First-principles data

| formula | space group | system | functional | remark | result |
|---|---|---|---|---|---|
| HfZrCuSi4 | Cmcm | - | r2SCAN+SOC | - | density of states within about 0.4 eV of the Fermi level 0.251 states/eV per atom |
| Au7AgIn6Sn2 | Pmm2 | - | r2SCAN+SOC | - | density of states within about 0.4 eV of the Fermi level 0.315 states/eV per atom |
| YNb2Fe2 | I4/mmm | neutral Nb-on-Fe antisite, 25-atom cell | DFT-r2SCAN | - | density of states within about 0.4 eV of the Fermi level 0.779 states/eV per atom |
| TiNbCo2Cu | Pmc21 | - | DFT-HSE06 | - | density of states within about 0.4 eV of the Fermi level 0.497 states/eV per atom |
| orthorhombic LaRh2P2 | Fmmm | - | SOGGA | - | density of states within about 0.4 eV of the Fermi level 0.406 states/eV per atom |
| orthorhombic NbMo3S4Se4 | Pmm2 | Sb on the Se site (Sb_Se) (next to 3 Mo), 1/8 substitution | HSE06+D3(BJ) | - | density of states within about 0.4 eV of the Fermi level 0.369 states/eV per atom |
| triclinic ordered PtSe1.8Te0.2 | P1 | Bi on the Pt site (Bi_Pt) (site 5 of 5), 1/10 substitution | DFT-HSE06 | - | density of states within about 0.4 eV of the Fermi level 0.141 states/eV per atom |
| tetragonal Sc2AsSe | P4/mmm | neutral Se vacancy (V_Se), cell size N_atoms = 32 | DFT-r2SCAN | - | density of states within about 0.4 eV of the Fermi level 0.411 states/eV per atom |
| tetragonal HfZrAuAg | P4mm | neutral Au-on-Zr antisite (Au_Zr), cell size N_atoms = 32 | OFR2 | - | density of states within about 0.4 eV of the Fermi level 0.569 states/eV per atom |
| hexagonal Ti2FeAl3 | P63/mmc | neutral Al vacancy (V_Al), cell size N_atoms = 36 | DFT-r2SCAN | doubtful | density of states within about 0.4 eV of the Fermi level 0.798 states/eV per atom; spin polarisation near the Fermi level 6.96 %; net spin moment of the cell 5.061 μB; largest spin moment on one atom 2.492 μB |
| monoclinic Hf2Ti6C5 | Cm | - | r2SCAN+SOC | - | density of states within about 0.4 eV of the Fermi level 0.459 states/eV per atom |
| rhombohedral Co3AgPd2Sb6 | R-3 | - | HSE12 | doubtful: the run may have ended in a false, metastable or unconverged electronic or spin state | density of states within about 0.4 eV of the Fermi level 0.328 states/eV per atom; energy of mixing from CoPdSb2 and CoAgSb2 in the P-3m1 structure 1.553 meV/atom |
| CrSnO4 | I-4m2 | neutral Cr interstitial, 30-atom cell | DFT-HSE06 | - | density of states within about 0.4 eV of the Fermi level 0.061 states/eV per atom; spin polarisation near the Fermi level 100 %; net spin moment of the cell 16 μB; largest spin moment on one atom 2.479 μB |
| orthorhombic Ru3CuAl4 | Pmmm | Zn on the Al site (Zn_Al) (next to 6 Al and 8 Ru), 1/16 substitution | DFT-PBEsol | - | density of states within about 0.4 eV of the Fermi level 0.384 states/eV per atom |
| hexagonal YNi2In | P63/mmc | neutral Y-on-In antisite (Y_In), cell size N_atoms = 32 | DFT-HSE06 | - | density of states within about 0.4 eV of the Fermi level 0.502 states/eV per atom |
| rhombohedral HfNb4MoN6 | R3 | - | OFR2 | - | density of states within about 0.4 eV of the Fermi level 0.200 states/eV per atom |
| monoclinic PtIn5 | C2/m | Tl on the In site (Tl_In) (site 3 of 4), 1/20 substitution | vdW-DF-C09 | doubtful | density of states within about 0.4 eV of the Fermi level 0.263 states/eV per atom |
| tetragonal ordered Mg3In0.75Ga0.25 | P4/mmm | Au on the Mg site (Au_Mg) (site 4 of 5), 1/48 substitution | MS-B86bl | - | density of states within about 0.4 eV of the Fermi level 0.373 states/eV per atom |
| orthorhombic SnGe5 | Pmm2 | P on the Ge site (P_Ge) (site 4 of 7), 1/20 substitution | DFT-r2SCAN | - | density of states within about 0.4 eV of the Fermi level 0.157 states/eV per atom |
| BaInAs | Pnma | P substituting for As, 25% P | DFT (LDA) | - | density of states within about 0.4 eV of the Fermi level 0.240 states/eV per atom |
| tetragonal Sr2Mg4SnGe3 | P-4m2 | - | DFT-HSE06 | - | density of states within about 0.4 eV of the Fermi level 0.177 states/eV per atom |
| trigonal Zr6RuTe2 | P31m | S on the Te site (S_Te), 1/6 substitution | r2SCAN+D3(BJ)-ATM | - | density of states within about 0.4 eV of the Fermi level 0.722 states/eV per atom |
| antiperovskite Cr3GaN | Pm-3m | P substituting for N, 1 in 8 | AM05 | - | density of states within about 0.4 eV of the Fermi level 1.113 states/eV per atom |
| rhombohedral In6Al7 | R-3m | - | DFT-HSE06 | - | density of states within about 0.4 eV of the Fermi level 0.381 states/eV per atom |
| tetragonal MgY2Ag5 | I4/mmm | - | DFT-HSE06 | - | density of states within about 0.4 eV of the Fermi level 0.437 states/eV per atom |
| V2GaC | P63/mmc | Nb substituting for V, 1 in 16 | r2SCAN+rVV10 | - | density of states within about 0.4 eV of the Fermi level 0.548 states/eV per atom |
| SrPt3Ga2 | P6/mmm | neutral Sr vacancy, 36-atom cell | DFT-HSE06 | - | density of states within about 0.4 eV of the Fermi level 0.251 states/eV per atom |
| trigonal Ta2NbCN2 | P3m1 | B on the N site (B_N) (next to 6 Ta), 1/8 substitution | optB86b-vdW | - | density of states within about 0.4 eV of the Fermi level 0.519 states/eV per atom |
| gadolinium tritelluride (GdTe3) | - | Se on the Te site (Se_Te) (6-fold site) in a sheet, 1/24 substitution | DFT-PBEsol | - | density of states within about 0.4 eV of the Fermi level 0.329 states/eV per atom; net spin moment of the cell 55.53 μB; largest spin moment on one atom 6.972 μB |
| trigonal TaW4MoN6 | P3m1 | - | SCAN+rVV10 | - | density of states within about 0.4 eV of the Fermi level 0.642 states/eV per atom |
| orthorhombic dinickel silicide (Ni2Si) | Pnma | - | DFT-r2SCAN | - | density of states within about 0.4 eV of the Fermi level 0.395 states/eV per atom |
| tetragonal NbVGe2Sb2 | P4mm | neutral Sb-on-vanadium antisite (Sb_V), cell size N_atoms = 24 | rev-vdW-DF2 | - | density of states within about 0.4 eV of the Fermi level 0.461 states/eV per atom |